Calculated properties

crystal & symmetry & system & theory & remark & result \\
\hline
the reaction chd* → cyclo[CH2CHCHCHCHCH]* + H* on Ir(111) precovered with 1.9 hfac per nm² & - & 1.61 nm² cell, chd: 1,3-cyclohexadiene, hfac: hexafluoroacetylacetonate & r2SCAN+rVV10//rev-vdW-DF2 & the same calculation in rev-vdW-DF2 missed its lab check on clean surfaces' barriers; any barrier to entering the layer is left out & energy of the activated complex relative to the reactant in the gas phase -2.58 eV \\
amorphous form of HfOF$_2$ & - & reaction Hf* + 4 F* + HCOOH(g) → Hf vacancy + HfF3(HCOO)(g) + HF(g) at a top Hf atom (originally bonded to 6 F), 1.39 nm² cell & ωB97M-V//r2SCAN+rVV10 & r2SCAN+rVV10 missed its lab check on which materials etch; one site of one small amorphous model & ΔE$_{overall}$ per atom removed 3.22 eV \\
ordered In$_{0.5}$Al$_{0.5}$P & P$\bar{4}$m2 & Re atom occupying an In lattice site (ReIn) & hybrid DFT (HSE06) & - & distance between Re and its nearest neighbor P in the +2 charge state 2.31 Å; Re dopant offset from the lattice site at q = +2 0.02 Å; distance between Re and its nearest neighbor P in the +1 charge state 2.32 Å; Re dopant offset from the lattice site at q = +1 0.01 Å; distance between Re and its nearest neighbor P in the 0 charge state 2.31 Å; Re dopant offset from the lattice site at q = 0 0.02 Å \\
Ru & Fm$\bar{3}$m & under a constant hydrostatic pressure of 8 GPa, in shear on (111) along [11-2], other stresses relaxed, stress and strain counted from the hydrostatic state & RPBE & - & τ$_{true}$ at shear strain γ = 1.4% 2.06 GPa; τ$_{true}$ at shear strain γ = 3.5% 5.06 GPa; τ$_{true}$ at shear strain γ = 7% 10.2 GPa \\
gaseous Fe(dmbd)(CO)3 & - & name: tricarbonyl(2,3-dimethylbutadiene)iron & G0W0@ωB97X-D3(BJ)//ωB97X-D3(BJ) & not checked against measurements & negative of the energy of occupied level 13 relative to vacuum, counted from the highest, degenerate levels grouped 14.9 eV; negative of the energy of occupied level 14 relative to vacuum, counted from the highest, degenerate levels grouped 15.3 eV; negative of the energy of occupied level 15 relative to vacuum, counted from the highest, degenerate levels grouped 15.6 eV; negative of the energy of occupied level 16 relative to vacuum, counted from the highest, degenerate levels grouped 15.7 eV; negative of the energy of occupied level 17 relative to vacuum, counted from the highest, degenerate levels grouped 15.8 eV; negative of the energy of occupied level 18 relative to vacuum, counted from the highest, degenerate levels grouped 16.3 eV \\
α-cristobalite SiO2(101) with 4.9 single silanols per nm² & - & band of the Hf-O stretch of OH bonded to Hf (the highest in wavenumber of 3 such; one mode per cell) at the reacting site after the step O-HfCl(OH)2* + H2O → O-Hf(OH)3* + HCl (earlier: HfCl4 binds at O-H and loses Cl as HCl, then H2O replaces the grafted group's Cl with OH, releasing HCl (twice)), 1.6 nm² cell & DFT (PBEsol) & the product may have lower forms & mean bond distance of the stretching bonds 1.918 Å \\
hexagonal La2O3 & P-3m1 & Ni on La's site, charge +1, spin 2, about Cs symmetry, nucleus: O with 1 Ni at 1.87 Å and 3 La at 2.52 to 2.62 Å, 1.87 Å from the atom with the most spin & PBEsol on HSE06 geometries & a lower, rearranged state exists & ¹⁷O A$_{iso}$ -8.63 MHz; anisotropic part b of the ¹⁷O hyperfine interaction (A∥ = a$_{iso}$ + 2b) 2.95 MHz; ¹⁷O quadrupole coupling constant -3.36 MHz; Voronoi atomic spin population ρ 0.325 electrons \\
reaction Ni(CH2CHCH2)Cp(g) + 44/5 O2(g) → Ni(s) + 8 CO2(g) + 17/5 H2(g) + 8/5 H2O(g) & - & - & ωB97M(2) with measured sublimation enthalpies & the same calculation in ωB97M-V missed its lab check & ΔH(298 K) of reaction -37.14 eV \\
Si$_{0.5}$Ge$_{0.5}$(100) with OH bonded to each dimer's Si and H bonded to its Ge, alternating from side to side along the dimer row & - & band of the Si-O stretch of O bonded to Hf and Si (mixed with the symmetric N-C stretch of CH3 bonded to N; Hf-O stretch of O bonded to Hf and Si; one mode per cell) at the reacting site after the step O-H* + Hf(NMe2)4 → O-Hf(NMe2)3* + HNMe2, 1.2 nm² cell & DFT (PBEsol) & one random arrangement of the alloy; the product may have lower forms & harmonic frequency ω 989 cm⁻¹ \\
4H-SiC & P63mc & Ga on Si's site next to Ga on Si's site, 4H polytype, charge -1, spin 1/2, on the hexagonal site of Si and the hexagonal site of Si, about Cs symmetry, nucleus: Si with 4 C at 1.85 to 1.90 Å, 3.56 Å from the atom with the most spin, mean of 2 alike & hybrid DFT (HSE06) & the isotropic part lacks core polarization & isotropic HFCC of ²⁹Si 8.64 MHz; anisotropic ²⁹Si hyperfine constant b (A∥ = a + 2b) -0.19 MHz \\
Mo & Im-3m & Ta-H pair (Ta on Mo's site and interstitial H), 108-site supercell, 1.90 Å apart, sharing 2 host neighbours, H beside 3 Mo & DFT (r2SCAN) & not checked against measurements & pair binding energy (positive when binding is favorable) 0.047 eV \\
the reaction Pt(CH3)3(Cp)* → Pt(CH3)2(Cp)* + CH3* on Pt(111) & - & - & RPBE//rev-vdW-DF2 & - & energy of the activated complex relative to the reactant in the gas phase 1.73 eV \\
Ta & Im-3m & dissolved Rh & RPBE on r2SCAN geometries & the same calculation in r2SCAN missed its lab check & equilibrium activation enthalpy of interstitial diffusion, with its most stable site as the zero of energy 4.02 eV \\
hexagonal wurtzite AlN(0001) slab between the Ti-terminated (111) surfaces of two TiN electrodes shorted together & - & 8 cation planes thick, rock-salt TiN strained to fit the film, abrupt single-domain model, with 2/3 N added for each outermost cation at its top interface & TASK on r2SCAN+rVV10 geometries & not checked against measurements; an electrode reconstructed & polarisation-induced change in mean electron barrier Δφ$_n$ (both interfaces, up state minus down state) -0.42 eV \\
zircon-type ZrSiO$_4$ & - & P-N pair (PSi–NO), charge +1, spin 1/2, about Cs symmetry, nucleus: N with 1 P at 1.63 Å and 2 Zr at 2.26 to 2.33 Å, part of the defect and with the most spin & hybrid DFT (HSE06) & - & ¹⁴N A-tensor eigenvalue of smallest magnitude -13.1 MHz; principal component of A(¹⁴N) with the second-largest magnitude -14.7 MHz; principal ¹⁴N hyperfine coupling constant of largest magnitude 102 MHz; core-polarization correction to the ¹⁴N Fermi-contact hyperfine coupling -38.4 MHz \\
ordered Hf$_{0.5}$Zr$_{0.5}$O$_2$ & Pc & Ta-F pair (TaHf–FO), polar orthorhombic phase, Hf and Zr in alternate (001) planes, charge -1, spin 1/2, on the O site with 2 Hf and 2 Zr at a mean 2.19 Å, about C1 symmetry, nucleus: Zr with 6 O at 1.99 to 2.29 Å and 1 F at 2.33 Å, 3.88 Å from the atom with the most spin & r2SCAN on HSE06 geometries & this charge is never the stable one & Voronoi atomic spin population ρ 0.014 electrons \\